DFT results

| formula | symmetry | system | functional | remark | transition level above the bulk valence band (0/-1, at the core) [eV] | transition level above the bulk valence band (+1/0, in the bulk) [eV] |
|---|---|---|---|---|---|---|
| SiC | F-43m | Cr on Si's site at the Si core of the Lomer edge dislocation, Burgers vector 1/2⟨110⟩, line along ⟨110⟩, glide plane (001), core structure: 5/7 ring, one defect per 12.3 Å of line | r²SCAN | not checked against measurements; the crystal between the cell's cores is strongly sheared | 1.40 | 0.07 |